## Hg11MoTe4S8 in P1
r2SCAN+rVV10 results
bulk modulus: 40 GPa

## ScTiFe4Ge2 in P4/mmm
r²SCAN results
bulk modulus: 122 GPa

## YAl3N4 in Cm
r2SCAN+rVV10 results
bulk modulus: 170 GPa

## Ta2FeOsAl2 in C2/m
r²SCAN results
bulk modulus: 214 GPa